First-principles data

## β-Si3N4(0001) with 6.0 OH/nm² and 6.0 NH/nm², reaction O-H* + Ru(acac)3 → O-Ru(acac)2* + Hacac (Ru(acac)3 = tris(acetylacetonato)ruthenium), 1.50 nm² cell
rev-vdW-DF2//r2SCAN+rVV10 results
remark: r2SCAN+rVV10 missed its lab check on barriers; a lower, reacted state exists; the saddle covers only part of the step; the slab has a lower form
activation barrier (from the adsorbed state): 1.10 eV

## a 6-atom Pt cluster on W(110), lowest form found, unreacted with the surface
RPBE results
remark: the same calculation in r2SCAN+rVV10 missed its lab check
binding energy per atom against isolated adatoms (positive if bound): 0.08 eV
energy to detach one atom as an isolated adatom: 0.12 eV
energy per atom relative to the bulk metal: -1.13 eV
binding energy per atom against free atoms (positive if bound): 5.96 eV
energy to split into adsorbed clusters of 4 and 2 atoms: 0.32 eV
energy to split into adsorbed clusters of 3 and 3 atoms: 0.33 eV

## Ge dangling bond (backed by two Si and one Ge) with added H near the interface of SiO2 on relaxed Si0.75Ge0.25(001), 1.4 Å into the Si0.75Ge0.25 from interface 1
DFT-HSE06 results
remark: one site in one model; shallow levels aren't counted; a lower structure may be missing
stable charge across the gap of Si0.75Ge0.25: 0.00 e

## non-crystalline In–Ga–Zn oxide with [In]:[Ga]:[Zn] = 4:1:1, Zn atom (neighbours O at 1.91, 2.00, 2.03 and 2.43 Å; H at 1.81 Å; nearest metal Ga at 2.98 Å; 1.81 Å from the defect) at interstitial H (charge 0; as H on metal; nearest metals Zn at 1.8 Å, Zn at 2.3 Å, Zn at 2.3 Å, Ga at 2.3 Å and Ga at 2.5 Å)
HSE06 on r2SCAN geometries results
remark: a learned potential made the glass; the structure isn't a minimum in HSE06; this form is never the stable one in HSE06
net s spin on the atom (in its PAW sphere): 0.008 electrons
net p spin on the atom (in its PAW sphere): 0.024 electrons
net d spin on the atom (in its PAW sphere): 0.036 electrons

## CaBe2Ge2 in P4/nmm, tetragonal, r2SCAN structure
LAK + Boltzmann transport with a constant mean free path results
remark: the same calculation in r2SCAN missed its lab check; so anisotropic that a polycrystal's value can lie far from the mean
apparent carrier density from the size of the mean Hall coefficient at 295 K: 1.32 ×10²² cm⁻³
Hall mobility at 295 K per nm of mean free path: 2.20 cm²/(V s)

## (312) TB in β-Sn
DFT-PBEsol results
remark: the same calculation in r2SCAN missed its lab check; may depend on the cell's size; sensitive to the k-points
grain boundary energy: 0.199 J/m²

## the gas-phase dissociative ionization e⁻ + GeMeCl2 → GeMeCl + Cl⁺ + 2 e⁻
ωB97M-V//ωB97X-D3(BJ) results
remark: not checked against measurements
thermochemical threshold energy at 0 K: 15.56 eV

## isolated neutral S–Au diatomic system, lowest electronic state found, classical scattering by the repulsive part of the potential, Au striking S at rest, by laboratory energy
scalar-relativistic r2SCAN results
remark: not checked against measurements
nuclear stopping cross section (at 714 eV): 699 eV Å²
nuclear stopping cross section (at 2143 eV): 1340 eV Å²
nuclear stopping cross section (at 7144 eV): 2440 eV Å²
nuclear stopping cross section (at 21431 eV): 3730 eV Å²

## dried a-SiO2 with strained, exposed Si atoms and 1.4 free OH groups per nm², surface Si atom (bonded to 4 O, and to O of the adsorbate; 1.5 Å below the adsorbate-free surface's top heavy atom) beside intact adsorbed EtCOOH, coverage 0.69 per nm²
PBEsol ΔSCF on r2SCAN+rVV10 geometries results
remark: its lab check passed, but had no case like this; one small patch, and a learned potential made the glass; the surface is metastable, as it has a lower form; at best metastable, as a reacted form is lower
core-level Si 2p3/2 binding energy (from the vacuum level of the adsorbate-free surface, calibrated to one measured line): 109.33 eV
core-level Si 2p3/2 binding-energy shift (relative to the substrate's own line): 0.76 eV

## self-trapped holes (a peroxide at charge +2) in amorphous Ga-Zn oxide (Ga:Zn = 2:1), on atoms within a few Å of an O site at the top of the valence band, originally bonded to Zn at 1.81 Å, Zn at 1.84 Å, Zn at 1.91 Å
HISS results
remark: a learned potential made the glass; not checked against measurements, and a related check on crystals missed; a single hole may be bound too weakly; one site in one model
transition level below conduction band (+2/+1): 2.05 eV
transition level below conduction band (+1/0): 3.28 eV
transition level above valence band (+2/+1): 1.65 eV
transition level above valence band (+1/0): 0.42 eV

## GeAsSe in Pnna, orthorhombic, silicon in an interstitial position
DFT-HSE06 results
remark: a lower state may be missing; the guest may have taken a host atom's site; this method missed its lab check on levels
zero phonon line (electron capture at charge +1): 1.22 eV
relaxation energy (electron capture at charge +1): 0.19 eV
emission peak if radiative (electron capture at charge +1): 1.03 eV
emission width at 300 K (electron capture at charge +1): 0.24 eV

## rutile tin(IV) oxide in P42/mnm, tetragonal, hydrogen in an interstitial position, in its lowest form at each charge
DFT-HSE06 results
remark: not checked against measurements
lowest principal value of the elastic dipole (positive if it expands the crystal) (charge +1, Fermi level at the valence band top): -2.8 eV
middle principal value of the elastic dipole (positive if it expands the crystal) (charge +1, Fermi level at the valence band top): 2.9 eV
highest principal value of the elastic dipole (positive if it expands the crystal) (charge +1, Fermi level at the valence band top): 8.1 eV

## ferroelectric o-phase (Pca21) Hf0.5Zr0.5O2 (111) layer between two grounded Ru (0001) contacts, 6 cation planes thick, ordered alloy, hcp Ru strained to fit the film, abrupt single-domain model, polarization counted from cubic fluorite, with 1/4 O added for each outermost cation at its top interface, at the top electrode
PBEsol with a finer k-mesh on r2SCAN+rVV10 geometries results
remark: the same calculation in r2SCAN+rVV10 missed its lab check; includes any change in the interface's bonding
change in the electron barrier on polarization switching (pointing away from the electrode minus toward it): -0.06 eV

## gas-phase reaction AlH2(EtCp) → AlH2(cyclo[C(CH2)CHCHCHCH]) + CH3
RPBE//PBE0-D3(BJ) results
remark: not checked against measurements
reaction enthalpy at 298 K: 263.9 kJ/mol

## the gas-phase dissociative ionization e⁻ + RuF2(CO) → RuF(CO)⁺ + F + 2 e⁻
ωB97M-V//ωB97X-D3(BJ) results
remark: not checked against measurements; a ground state's spin is unsure
thermochemical threshold energy at 0 K: 12.86 eV

## non-crystalline In–Ga–Zn oxide with [In]:[Ga]:[Zn] = 1:1:4, Zn atom (bonded to 4 O; 3.36 Å from the defect) at an O vacancy (charge +2; the missing O was bonded to 1 In, 1 Ga and 1 Zn; nearest metals In at 2.2 Å, Zn at 2.3 Å, Ga at 2.8 Å, Zn at 3.1 Å and Zn at 3.4 Å)
LAK on r2SCAN geometries results
remark: such values missed their lab check; a learned potential made the glass
quadrupole coupling C_Q of ⁶⁷Zn: -14.3 MHz

## Al-doped Σ5 (210)[001] symmetric tilt grain boundary in fcc Cu, 1.17 solute atoms per nm²
RPBE results
remark: the same calculation in r2SCAN missed its lab check
segregation energy from its most stable site in bulk Cu (negative if bound) (most stable site): -0.09 eV

## gas-phase dissociative ionization e⁻ + RhCp2 → RhCp + Cp⁺ + 2 e⁻
r2SCAN-D4//ωB97X-D3(BJ) results
remark: not checked against measurements
thermochemical threshold energy at 0 K: 12.04 eV

## reaction MoI4(g) + 2 H2O(g) → Mo(s) + O2(g) + 4 HI(g)
optB88-vdW//rev-vdW-DF2 results
remark: this method missed its lab check, putting depositions too far uphill
electronic reaction energy: 6.04 eV
reaction free energy with each gas at 1 bar (200 °C): 4.43 eV
reaction free energy with each gas at 1 bar (300 °C): 4.19 eV
reaction free energy with each gas at 1 bar (400 °C): 3.96 eV

## ZnSe in F-43m, Ag on Zn's site at the intrinsic stacking fault on (111), charge -1
DFT-r2SCAN results
remark: not checked against measurements
segregation energy (on the site nearest the fault plane, negative if bound, from the side of the polar fault on which the guest's energy is lower): -0.002 eV
segregation energy (on the lowest site near the fault, negative if bound, from the side of the polar fault on which the guest's energy is lower): -0.008 eV

## (2×2)-O/Ru(0001) (0.25 ML, hcp hollow), C atom (bonded to 3 H and S) of intact adsorbed MeSO3H, coverage 0.99 per nm²
r2SCAN+rVV10 results
remark: at best metastable, as a reacted form is lower
bond length C-H: 1.09 Å
bond length C-S: 1.76 Å
height above the adsorbate-free surface's top heavy atom: 2.5 Å

## SiHOH_ads → SiOH_ads + H_ads on silicon-terminated Mo5Si3(110)
r2SCAN+rVV10//rev-vdW-DF2 results
remark: not checked against measurements
reaction energy (each species adsorbed separately): -0.35 eV

## a-WO3 with 4.1 OH/nm² (W native oxide model), reaction Hf(OiPr)4 → Hf(OiPr)3* + OiPr* (Hf(OiPr)4 = tetraisopropoxohafnium), 1.46 nm² cell
rev-vdW-DF2//r2SCAN+rVV10 results
remark: not checked against measurements; one patch of a glass that a learned potential made
reaction energy (from the separated reactants to the adsorbed products): -1.42 eV

## hydrogen-passivated Si(100)-2×1 surface with a single H on every dimer atom, Si atom (in C3H9Si; bonded to 3 C, and to Si of the surface) of the adsorbed product of the step Si-H* + SiMe3(NMe2) → Si-SiMe3* + HNMe2, coverage 0.85 per nm²
r2SCAN on r2SCAN+rVV10 geometries results
remark: the product may have lower forms
Bader charge of Si (ground state): 2.31 e
Bader charge of Si (with the core hole, counting its charge): 0.97 e
adsorbate's gain of Bader electrons with the core hole (which overstates the charge transfer): 0.96